{"formula": "GeBiSbTe₄", "case": "isolated sheet", "xc": "DFT (LDA)", "remark": "doubtful", "CBM depth below vacuum [eV]": 5.2}